Simulation summary

At the rVV10 level, Sb2SSeTe in P21/m (+1% biaxial strain in the (010) plane) (remark: without LO-TO splitting) shows a highest zone-center phonon of 241 cm-1.
At the r²SCAN level, S3 Te1 Zn4 in Cm shows a volume of 21.7 Å³/atom.
According to HSE, Au2 Ba1 Mg1 Si2 in P3̄m1 (remark: doubtful: it includes the strain energy of another functional's geometry) has a formation energy of -0.46 eV/atom.
According to r²SCAN, Ga3 In1 P1 Sb3 in P3m1 ([11̄00] axis strained uniaxially by -1%) has a volume of 28.0 Å³/atom.
According to r²SCAN, Cd2 La3 in I4/mmm has a lattice constant a of 3.926 Å, a lattice constant c of 20.25 Å, a density of 6.826 g/cm³, a mean distance to the nearest neighbour of 3.361 Å and a mean distance from Cd to its 8 nearest neighbours of 3.392 Å.
At the GGA-PBEsol level, Ge1 K2 Mg1 Te4 in I4̄2m shows a theoretical smallest direct gap of 0.592 eV.
At the v2-sregTM level, Cd1 O1 in P6₃/mmc shows a density of states within about 0.2 eV of the Fermi level of 0.151 states/eV per atom and a mean Fermi velocity of 1.651 10⁵ m/s.
At the GGA-PBEsol level, NbMo4 in R-3m (remark: without LO-TO splitting) shows a highest zone-center phonon of 251 cm-1.
At the r²SCAN level, Sc2AlF9 in P-3m1 (-0.8% biaxial strain in the (0001) plane) shows a volume of 14.6 Å³/atom.
At the r²SCAN level, Cl8 Pb3 Sn1 in Cm shows a static dielectric constant of 24.0.
According to r²SCAN, Ag2 Ca1 in Imma (biaxial ε∥ = +3%, (010) plane) has a density of states within about 0.2 eV of the Fermi level of 0.350 states/eV per atom, an energy relative to the unstrained cell of 14.31 meV/atom and a mean in-plane stress, positive in tension of 3.175 GPa.
At the HSE level, Ag1 Au3 Ba2 Bi4 Ca2 in Cm shows a theoretical band gap of 0.00 eV.
According to PET-MAD-S 1.6 (machine-learned potential), Cd1 Pb2 S5 Sn2 in R3̄m has a formation energy of -0.59 eV/atom.
According to PET-OMat-S+D3(BJ) (machine-learned potential), Br1 C1 N1 in Pmmn (under 8 GPa pressure) has a volume of 15.7 Å³/atom.
At the r²SCAN level, Ni1 Pt2 Ru3 in P4/mmm (biaxial ε∥ = -0.75%, (100) plane) shows a lowest optical phonon at the zone centre (negative if imaginary) of 89.99 cm⁻¹.
At the r²SCAN level, LiAgPb2I6 in R3 (at 8 GPa) (remark: without LO-TO splitting) shows a highest zone-center phonon of 321 cm-1.
According to GGA-PBEsol, Ac1 Lu1 Na2 Se4 in P2/m has a static dielectric constant of 16.0.
At the PET-MAD-S 1.6 (machine-learned potential) level, N3 Ta2 Ti1 in P6₃/mmc shows a formation energy of -1.32 eV/atom.
According to HSE, Au1 In1 Ti1 in F4̄3m (remark: doubtful: it includes the strain energy of another functional's geometry) has a formation energy of -0.29 eV/atom.
At the HSE level, chalcopyrite ZnSnP₂ in I4̄2d (under 2 GPa pressure) shows a theoretical band gap of 1.86 eV. In the lab, ZnSnP2 (chalcopyrite, I-42d) at ambient pressure shows a band gap of 1.6 eV (direct, approximate value).
According to MACE-MPA-0 (machine-learned potential), Zn2ScAl3O8 in R-3m has a formation energy of -2.80 eV/atom.
According to MS2, IrPdCuGa in F-43m (at 2.5 GPa) has a volume of 13.2 Å³/atom.
At the GGA-PBEsol level, Br6 K1 Na1 Pb2 in R3 ([11̄00] axis strained uniaxially by +0.8%) shows a lowest optical phonon at the zone centre (negative if imaginary) of 36.99 cm⁻¹, a mean electronic relative permittivity of 4.248 and a long-wavelength refractive index (mean over directions) of 2.061.
According to PET-OMat-S (machine-learned potential), Mg2 Se4 Sn1 in I4̄2m has a volume of 29.7 Å³/atom.